Computed values

Q: What does r2SCAN+rVV10 give for potassium iron antimonide (KFeSb) (P4/nmm, tetragonal)?
A: The magnetic moment is 0.00 μB per atom.

Task: estimate the r2SCAN+rVV10 result for magnesium tin bromide (MgSn3Br8) (R-3m, rhombohedral).
Answer: magnetic moment 0.00 μB per atom

Q: What does r2SCAN+rVV10 give for Rb2SnO3 (rubidium stannate) (Cmcm, orthorhombic)?
A: The magnetic moment is 0.00 μB per atom.

Q: What does r2SCAN give for β-chromic arsenate?
A: The magnetic moment is 0.00 μB per atom.

Task: estimate the PBE result for Ge3Te2S (P3m1, trigonal).
Answer: magnetic moment 0.00 μB per atom

Task: estimate the r2SCAN+U result for MgMnO2 (R-3m).
Answer: magnetic moment 0.00 μB per atom

Q: What does HSEsol give for olivine-type SnMg2S4?
A: The magnetic moment is 0.00 μB per atom.

Q: What does r2SCAN+rVV10 give for SnAsTe (P-3m1, trigonal)?
A: The magnetic moment is 0.00 μB per atom.

Task: estimate the HSE06+D3 result for Lu2Te3 (lutetium sesquitelluride) (R-3m, rhombohedral).
Answer: magnetic moment 0.00 μB per atom

Task: estimate the r2SCAN result for Li3AgS2 (P42/mcm).
Answer: magnetic moment 0.00 μB per atom

Task: estimate the PBE result for Y2Hf2Zr3O13 (P1).
Answer: magnetic moment 0.00 μB per atom

Q: What does r2SCAN+rVV10 give for YPtSi (Pnma)?
A: The magnetic moment is 0.00 μB per atom.